Computed values

Crystal	System	Method	Remark	Result
bare (100) face of TiN	W atom (in C5O5W; bonded to 5 C, and to Ti of the surface) of the adsorbed product of the step W(CO)6 → W(CO)5* + CO*, coverage 0.86 × 10¹⁴ cm⁻²	r2SCAN+rVV10	the program warned about the relaxation's electronic state; the product may have lower forms	shortest bond length W-C 1.98 Å; longest bond length W-C 2.03 Å; bond length W-Ti (to the surface) 3.21 Å; height above the adsorbate-free surface's top heavy atom 3.2 Å
bare (110)-oriented tantalum surface	W atom (in C4O4W; bonded to 4 C, and to 2 Ta of the surface) of the adsorbed product of the step W(CO)5* → W(CO)4* + CO* (earlier: W(CO)6 dissociates at its bond to CO), coverage 0.81 × 10¹⁴ cm⁻²	r2SCAN+rVV10	the product may have lower forms	shortest bond length W-C 2.01 Å; longest bond length W-C 2.26 Å; shortest bond length W-Ta (to the surface) 2.65 Å; longest bond length W-Ta (to the surface) 2.78 Å; height above the adsorbate-free surface's top heavy atom 2.1 Å